Calculations on alpha-lithium hexafluorovanadate(III) with r2SCAN+U yield a Pugh's ratio B/G of 2.14, a longitudinal wave velocity of 5.69 km/s, a shear wave velocity of 3.05 km/s, an average sound speed v$_{avg}$ of 3.41 km/s, a Debye temperature of 470 K and a κ$_{ph}$,min of 1.4 W/(m K). With HSE06, we obtain for ZrNa$_2$Br$_6$ (P$\bar{3}$1m, trigonal) a calculated electronic band gap of 3.85 eV. With r2SCAN, we obtain for SnIn$_2$Ti$_5$ (I4/mmm, tetragonal) a V/N of 18.6 Å³/atom. With r2SCAN, we obtain for Sn$_4$ZnRh$_2$ (R$\bar{3}$m, rhombohedral) a Drude plasma energy ħΩ_p of 5.36 eV, an RMS Fermi velocity of 7.86 ×10⁵ m/s, a ρ$_0$ × λ of 13.8 ×10⁻¹⁶ Ω m², a minimum unscreened plasma frequency of 3.43 eV, a largest intraband plasma frequency of 6.10 eV and a resistivity–mean free path product along the best axis of 10.8 ×10⁻¹⁶ Ω m².